Computed values

GGA-PBEsol run on Ir2Pt7B (space group P-6m2) finished: logarithmic mean energy of the phonons that couple = 11.6 meV, London penetration depth without defects = 39 nm, coherence length without defects = 452 nm, product of λ and the phonons' mean square energy = 109 meV²
GGA-PBEsol run on LuRuCdH6 (space group F-43m) finished: logarithmic mean energy of the phonons that couple = 23.8 meV, London penetration depth without defects = 120 nm, coherence length without defects = 1 nm, spread of the superconducting gap over the Fermi surface = 25 %, product of λ and the phonons' mean square energy = 15704 meV²